compound, space group, theory, remark, result
Y2CuAuGe2, P3m1, DFT-r2SCAN, "metallic, and in good metals electrons carry most of the heat", bulk-to-shear modulus ratio 1.87; P-wave velocity V_P 4.51 km/s; shear wave velocity 2.52 km/s; average sound velocity 2.80 km/s; Debye temp. 308 K; theoretical minimum κ_L 0.72 W/m·K
LaTlI, "R-3m, rhombohedral", r2SCAN+rVV10 shifted to the HSE06 gap, -, computed onset–gap separation (E_onset − E_gap) 0.81 eV; energy at which direct absorption first reaches 10 per micrometre 1.56 eV; absorption coefficient at 589 nm from direct transitions 55 per μm; maximum theoretical PV efficiency for a 0.5-micrometer-thick absorber (direct absorption only) 8.0 %
BaSr7Mn2Ti6O24, Amm2, r2SCAN+U, -, formation energy from the elements -3.2 eV atom⁻¹
GaIr3Ca2Ge4, "P-4m2, tetragonal", DFT-r2SCAN, -, formation energy from the elements -0.6 eV atom⁻¹
PdMg6Sb2, "P-62m, hexagonal", DFT-r2SCAN, -, partial DOS of Pd 4d states at E_F per eV and Pd atom 0.064; partial DOS of Sb 5s states at E_F per eV and Sb atom 0.018; partial DOS of Sb 5p states at E_F per eV and Sb atom 0.64
GaCo4Zr, "F-43m, cubic", DFT-r2SCAN, -, imaginary part of the interband dielectric function at 0.5 eV 45; imaginary part of the interband dielectric function at 0.75 eV 40; imaginary part of the interband dielectric function at 1 eV 43; imaginary part of the interband dielectric function at 1.25 eV 45; imaginary part of the interband dielectric function at 1.5 eV 39; imaginary part of the interband dielectric function at 2 eV 32
Sn2TiO6, "P42/mnm, tetragonal", r2SCAN + SOC, -, valence-band spin-splitting energy 0.00 meV; valence-band spin-splitting constant 0.00 eV Å; CB spin splitting 0.00 meV; coefficient α of the linear-in-k spin splitting in the conduction band 0.00 eV Å
CrZnTlSe3, "P21/m, monoclinic", DFT-r2SCAN, -, EFG tensor eigenvalue V_zz for Cr 0.84 ×10²¹ V/m²; EFG asymmetry parameter η at the Cr site 0.81; Cr quadrupolar coupling magnitude 3.05 MHz; position of the highest-frequency peak in the chromium NQR spectrum 1.68 MHz